DFT results

| Crystal | Space group | System | Functional | Remark | Bond-stretching force constant k between H and its nearest Si neighbor [eV/Å²] | Bond-stretching force constant between hydrogen and its 2nd closest silicon atom [eV/Å²] | k_stretch(H–Si) for the 3rd nearest Si [eV/Å²] |
|---|---|---|---|---|---|---|---|
| β-Si3N4 | P63/m | H on N's site, 2c (on the threefold axis) N site, charge +2 | r²SCAN | rough, as a distortion around the defect is nearly unstable | -0.2 | -0.8 | -0.7 |